Calculated properties

At the DFT (PBEsol) level, ordered In₀.₆Ga₀.₄As₀.₂Sb₀.₈ (100) (space group #44) (8.9 Å film) shows a CBM depth below vacuum of 4.06 eV.
At the DFT-LDA level, arsenic-site antimony (Sb_{As}) (site 3 of 4) in ordered In₀.₅Ga₂.₅NAs₂ (space group #6) (1 in 8) (remark: doubtful: it includes the strain energy of another functional's geometry) shows a ΔE_sub of 0.77 eV.
According to r2SCAN meta-GGA, Y5PdTe4 (space group I4/m) has an electronic DOS in a window of about ±0.2 eV centered on the Fermi energy of 0.727 states/eV per atom.
According to DFT-LDA, a 2D sheet of TaSnPtS₆ (space group #8) (1 layer) (remark: doubtful) has a WF of 5.54 eV.
At the LAK level, a neutral nickel vacancy (V_{Ni}) in CoPtNiSi₆ (space group #156) (36-atom cell) shows an electronic DOS in a window of about ±0.4 eV centered on the Fermi energy of 0.207 states/eV per atom.
At the DFT (PBEsol) level, nickel-site copper (Cu_{Ni}) in FeNiAs (space group #189) (1 in 9) (remark: not the ground state) shows a ΔE_sub of 0.94 eV.
According to DFT (PBEsol), gold-site zinc (Zn_{Au}) in Ba₂Pd₄AuGe₃ (space group #115) (1 in 4) has an electronic DOS in a window of about ±0.4 eV centered on the Fermi energy of 0.534 states/eV per atom.
At the WC level, the (0001) surface of FeCu2Al4 (space group R-3m) (13.2 Å film) shows a magnetic moment per atom of 0.10 μ_B/atom.
According to optPBE-vdW, molybdenum phosphide (MoP) (space group #156) has an electronic DOS in a window of about ±0.4 eV centered on the Fermi energy of 0.433 states/eV per atom.
At the LAK level, MgCd₂Se₃ (101̄0) (space group #164) (13.7 Å film) shows a calculated bandgap energy of 1.21 eV.
At the PET-OMat-S (machine-learned potential) level, a neutral iodine vacancy (V_{I}) in Tl₆SI₄ (space group #128) (44-atom cell, from the pure elements) shows a formation energy E_f of 1.86 eV.
At the r2SCAN meta-GGA level, the (11-20) surface of Ta3Ru4Al (space group R-3m) (6.6 Å film) shows an average distance from each atom to its closest neighbor of 2.617 Å, a geometric slab thickness excluding atomic radii of 4.588 Å and a shortest interatomic distance of 2.562 Å.
According to HSEsol, FeB-type zirconium monogermanide has an electronic DOS in a window of about ±0.4 eV centered on the Fermi energy of 0.233 states/eV per atom.
According to DFT (PBEsol), WMoIrAg (space group #51) has a volume of 15.1 Å^3/atom.
According to r2SCAN meta-GGA, CoNiPtSi₃ (space group #6) has an average distance from Ni to its 6 nearest neighbors of 2.400 Å and an average distance from Pt to its 6 nearest neighbors of 2.482 Å.
According to HSE06 hybrid DFT, gallium-site silicon (Si_{Ga}) in Ir₂ZnGa (space group #225) (1 in 8) has a ΔE_sub of -0.78 eV.
According to MACE-MPA-0 (machine-learned potential), germanium-site bismuth (Bi_{Ge}) in BaSrGeSe₄ (space group #11) (1 in 4) has a ΔE_sub of 1.24 eV.
According to HSE06 hybrid DFT, Co₃Si (100) (space group #139) (5.3 Å film) (remark: doubtful) has a WF of 4.24 eV.
According to r2SCAN+rVV10, a neutral H interstitial in NiRhF6 (space group P312) (24-atom cell) has a calculated maximum bandgap in the neighbourhood of the Fermi energy of 1.640 eV and a calculated occupied-unoccupied gap of 0.000 eV.
According to AM05, MgZnSSe (space group Cm) (remark: doubtful: it includes the strain energy of another functional's geometry) has a formation energy of -0.96 eV/atom.
According to r2SCAN+D3(BJ)-ATM, AgSn₅Sb₄ (space group #139) has a volume of 27.5 Å^3/atom.
At the HSE06+D3(BJ) level, a neutral selenium-on-sulfur antisite defect (Se_{S}) (site 3 of 4) in W₃VS₄Se₄ (space group #156) (36-atom cell) shows an electronic DOS in a window of about ±0.4 eV centered on the Fermi energy of 0.040 states/eV per atom, a spin polarization P close to the Fermi level of 21.33 %, a net spin magnetic moment per cell of 3.017 μB and a max. atomic spin moment m_s of 1.127 μB.
According to r2SCAN meta-GGA, Ag₄Hg₂Sn₂SOTe₆ (space group #8) has a density ρ of 6.398 g/cc, an average distance from each atom to its closest neighbor of 2.536 Å, a lattice parameter along the a axis of 12.33 Å, a b-axis length of 8.904 Å, a c lattice constant of 8.905 Å and a β (conventional cell) of 91.09 °.
According to DFT-LDA, a (101)-oriented surface of zinc silicate (Zn₂SiO₄) (space group #121) (8.1 Å film) has a calculated bandgap energy of 2.76 eV. Experimentally, bulk Zn2SiO4 (willemite, R-3) has a band gap of 5.4 eV.